DFT results

HSE06 hybrid DFT run on Ba2MgAu (11-20) surface [R3m, no. 160], 14.2 Å film finished: computed band gap = 0.00 eV
GGA-PBEsol run on Pt5In3 [Pbam, no. 55] finished: computed band gap = 0.00 eV
HSEsol run on Mg2AgAlSe4 [I-42m, no. 121] finished: computed band gap = 2.74 eV
GGA-PBEsol run on Zn3TeS2 [Cmc21, no. 36] finished: computed band gap = 1.79 eV
HSE12 run on Cr8N [P42/mnm, no. 136] finished: computed band gap = 0.00 eV
mBEEF run on YCu4AlGa [I-4m2, no. 119] finished: computed band gap = 0.00 eV
r2SCAN meta-GGA run on SrCaAuAl (010) surface [Amm2, no. 38], 6.5 Å film finished: computed band gap = 0.00 eV
HSE06 hybrid DFT run on Cs2OsO2F4 (010) surface [C2/m, no. 12], 12.6 Å film finished: computed band gap = 2.78 eV
HSE06 hybrid DFT run on MgZrCo [Cmcm], (110) surface, 12.4 Å film finished: computed band gap = 0.00 eV
HSE06 hybrid DFT run on NiAs-type niobium monosulfide (10-10) surface, 8.5 Å film finished: computed band gap = 0.00 eV
N12 run on ZrIrGa2 [Cmcm, no. 63] finished: computed band gap = 0.00 eV
N12-SX run on Rb2TiBr4I2 (010) surface [C2/m, no. 12], 11.2 Å film finished: computed band gap = 2.39 eV